First-principles data

## Pnnm indium monosulfide (010) on Amm2 barium titanate (010)
r2SCAN+rVV10 with HSE06 band edges results
valence offset (film less substrate): 2.41 eV
conduction offset (film less substrate): 0.780 eV

## ZnH8C6O4 (P-1, no. 2)
r2SCAN+rVV10 results
energy of formation: -0.6 eV per atom

## Fd-3m germanium(110) covered by Pnnm ruthenium diarsenide (001), fit 3
r2SCAN+rVV10 results
work of separation: 2.16 J/m²
shortest distance across: 2.48 Å
interface dipole: -0.0613 eV

## P-1 Bi4O7(010) on Fd-3m germanium(111)
r2SCAN+rVV10 with HSE06 band edges results
valence offset (film less substrate): -0.864 eV
conduction offset (film less substrate): 0.556 eV

## CaZn2 (Imma)
r2SCAN meta-GGA results
shear modulus: 27 GPa
Young's modulus: 69 GPa

## Th2Al (I4/mcm, no. 140)
r2SCAN meta-GGA results
density: 9.63 g/cm³
energy above competing phases: -6 meV/atom
cohesive energy: 5.41 eV/atom
states at Fermi level: 0.95 per eV per atom
experimental value: density = 9.67 g/cm³

## P21/c neodymium diselenide (100) covered by Pm-3m ScRh3(100)
r2SCAN+rVV10 results
shortest distance across: 2.46 Å
interface dipole: 0.122 eV

## R-3m copper indium oxide (11-20) on Pm-3m lead titanate (110), fit 2
r2SCAN+rVV10 with HSE06 band edges results
valence offset (film less substrate): 0.899 eV
conduction offset (film less substrate): -0.121 eV